First-principles data

r²SCAN+rVV10 predicts that an orthorhombic (Pca2_1) HfO2(001) ferroelectric capacitor with W(110) electrodes at zero bias (8 cation planes thick, bcc W strained to fit the film, abrupt single-domain model, polarization counted from cubic fluorite, with 1 O removed for each outermost cation at its top interface, polarized toward the top interface, planes counted from the interface that the polarization points away from) (remark: not checked against measurements) has an average cation charge from Bader analysis in cation layer 7 of 2.63 e and an average cation charge from Bader analysis in cation layer 8 of 1.87 e.

r²SCAN+rVV10 predicts that a shorted Al0.86B0.14N thin-film capacitor (wurtzite structure, (0001) orientation) with WN(0001) electrodes terminated by nitrogen (8 cation planes thick, ordered alloy with zigzag chains of the rarer cation, NiAs-type WN strained to fit the film, abrupt single-domain model, planes counted from the interface that the polarization points away from) (remark: not checked against measurements; the electrode is strained by up to 5.5%; an electrode reconstructed) has an average cation charge from Bader analysis in cation layer 7 of 2.36 e and an average cation charge from Bader analysis in cation layer 8 of 2.39 e.

r²SCAN+rVV10 predicts that a short-circuited IrAl/PbZr0.5Ti0.5O3/IrAl (001) heterostructure with Ir-terminated IrAl and with PbZr0.5Ti0.5O3 in the tetragonal P4mm phase (16 cation planes thick, ending in (Zr,Ti)O2 below and PbO above, ordered alloy, CsCl-type IrAl strained to fit the film, abrupt single-domain model, polarized away from the top interface, planes counted from the interface that the polarization points away from) (remark: not checked against measurements; the electrode is strained by up to 5.7%) has an average cation charge from Bader analysis in cation layer 7 of 1.40 e, an average cation charge from Bader analysis in cation layer 8 of 2.47 e, an average cation charge from Bader analysis in cation layer 9 of 1.40 e, an average cation charge from Bader analysis in cation layer 10 of 2.46 e, an average cation charge from Bader analysis in cation layer 11 of 1.40 e and an average cation charge from Bader analysis in cation layer 12 of 2.47 e.

r²SCAN+rVV10 gives an orthorhombic (Pca2_1) Hf0.5Zr0.5O2(001) ferroelectric capacitor with Cu(111) electrodes at zero bias (8 cation planes thick, ordered alloy, fcc Cu strained to fit the film, abrupt single-domain model, polarization counted from cubic fluorite, polarized from bottom to top, with one O moved from the film's outermost layer into the electrode at the top interface, one per 79 Å², neutral cell, planes counted from the interface that the polarization points away from) (remark: not checked against measurements) an average cation charge from Bader analysis in cation layer 7 of 2.66 e and an average cation charge from Bader analysis in cation layer 8 of 2.43 e.